Simulation summary

MACE-MPA-0+D3(BJ) (machine-learned potential) predicts that the (100) surface of ScGaO3 (scandium gallium oxide) (C2/m, #12) (19.0 Å film) has a surface energy σ of 0.84 J m-2. LAK predicts that the half-Heusler PtSbY(110) surface (9.2 Å film) (remark: doubtful: it includes the strain energy of another functional's geometry) has a surface energy σ of 1.06 J m-2. PBEsol gives the (11-20) surface of GaAlN2 (R-3m) (8.8 Å film) a surface energy σ of 2.55 J m-2. PBE gives the D019 Mg0.25Cd0.75(0001) surface (10.0 Å film) (remark: doubtful: it includes the strain energy of another functional's geometry) a surface energy σ of 0.32 J m-2. PBE gives the ordered CdS0.6Se0.4(11-20) surface (R3m, #160) (4.3 Å film) a surface energy σ of 0.24 J m-2. SevenNet-0 (machine-learned potential) gives the hexagonal La2O3(0001) surface (18.6 Å film) a surface energy σ of 0.67 J m-2. PW91 predicts that the C3Ge3Si2(11-20) surface (P3m1, #156) (4.9 Å film) (remark: doubtful: it includes the strain energy of another functional's geometry) has a surface energy σ of 1.00 J m-2. PBEsol predicts that the C2MoSi(10-10) surface (P6_3mc, #186) (5.4 Å film) has a surface energy σ of 1.79 J m-2. r2SCAN+rVV10 predicts that the ordered InP0.4As0.2Sb0.4(11-20) surface (R3m, #160) (8.7 Å film) (remark: doubtful: it includes the strain energy of another functional's geometry) has a surface energy σ of 0.57 J m-2. r2SCAN predicts that the ordered Zr0.25Ti1.75N(010) surface (Amm2, #38) (10.5 Å film) has a surface energy σ of 2.44 J m-2. LDA predicts that the ordered Sn0.5Si0.5O2(100) surface (Pmn2_1, #31) (7.4 Å film) (remark: doubtful: it includes the strain energy of another functional's geometry) has a surface energy σ of 2.09 J m-2. vdW-DF-C09 predicts that the (11-20) surface of HfMoN2 (P-6m2) (8.9 Å film) (remark: doubtful: it includes the strain energy of another functional's geometry) has a surface energy σ of 2.04 J m-2. PET-OMat-S (machine-learned potential) predicts that the (100) surface of IrNiGe2 (iridium nickel germanide) (Pmn2_1, #31) (3.6 Å film) has a surface energy σ of 1.05 J m-2. PBEsol predicts that the rutile O2V(100) surface (P4_2/mnm, #136) (4.5 Å film) has a surface energy σ of 0.83 J m-2. LDA predicts that the ordered SnSi1.5Ge1.5C(11-20) surface (R3m, #160) (5.6 Å film) has a surface energy σ of 0.68 J m-2. PET-OMat-S (machine-learned potential) gives the (110) surface of Co-Ag-Al compound CoAgAl2 (P4/mmm, #123) (6.0 Å film) a surface energy σ of 1.35 J m-2. PBE gives the hcp Pd(0001) surface (13.7 Å film) a surface energy σ of 1.25 J m-2. When Pd (fcc, Fm-3m) is measured, the mean surface energy is 2.1 J/m². MACE-MPA-0+D3(BJ) (machine-learned potential) gives the ordered Hf0.5Zr0.5O2(010) surface (P2_1/m, #11) (3.6 Å film) a surface energy σ of 1.16 J m-2. r2SCAN gives the LiSbTe2(100) surface (P-42_1m, #113) (7.3 Å film) (remark: doubtful: it includes the strain energy of another functional's geometry) a surface energy σ of 0.21 J m-2. r2SCAN gives the (010) surface of SnMgO2 (P21/m) (3.5 Å film) (remark: doubtful: it includes the strain energy of another functional's geometry) a surface energy σ of 0.85 J m-2. PBE predicts that the (11-20) surface of NbVC (P3m1) (4.5 Å film) has a surface energy σ of 3.01 J m-2. PBEsol predicts that the B2CLuNi2(100) surface (I4/mmm, #139) (8.7 Å film) (remark: doubtful: it includes the strain energy of another functional's geometry) has a surface energy σ of 2.77 J m-2. PBEsol predicts that the (100) surface of In2GaAl2Sb5 (Imm2) (6.8 Å film) (remark: doubtful: it includes the strain energy of another functional's geometry) has a surface energy σ of 0.58 J m-2. MACE-MPA-0 (machine-learned potential) gives the ordered Mg0.5Zn0.5O(11-20) surface (P3m1, #156) (9.8 Å film) a surface energy σ of 1.13 J m-2. PBEsol gives the (110) surface of Au3Cu (P4/mmm) (4.1 Å film) a surface energy σ of 1.33 J m-2. PBE predicts that the ordered Hg0.5Zn0.5Te(11-20) surface (P3m1, #156) (9.0 Å film) has a surface energy σ of 0.10 J m-2. r2SCAN gives the wurtzite AlP(10-10) surface (P6_3mc, #186) (13.5 Å film) (remark: doubtful: it includes the strain energy of another functional's geometry) a surface energy σ of 0.92 J m-2. PBEsol gives the (11-20) surface of Ir-Pd compound IrPd (R-3m, #166) (5.4 Å film) a surface energy σ of 2.60 J m-2. PBEsol predicts that the (110) surface of V-Au compound VAu4 (I4/m, #87) (4.5 Å film) has a surface energy σ of 1.31 J m-2. PBEsol gives the (110) surface of Ni-Rh-Cu-Al compound NiRhCuAl (Pmm2, #25) (6.4 Å film) a surface energy σ of 1.65 J m-2. PBEsol predicts that the (11-20) surface of HfMoFe2Sb2 (hafnium molybdenum iron antimonide) (R3m, #160) (6.3 Å film) (remark: doubtful) has a surface energy σ of 2.12 J m-2. r2SCAN gives the rutile O2Ti(001) surface (P4_2/mnm, #136) (5.9 Å film) (remark: doubtful: it includes the strain energy of another functional's geometry) a surface energy σ of 1.26 J m-2. Experiment gives O2Ti (rutile, P42/mnm) a mean surface energy of 2.2 J/m² (anhydrous surface).